Bi4 O4 Se3 (#38) by WC => computed smallest direct gap 0.803 eV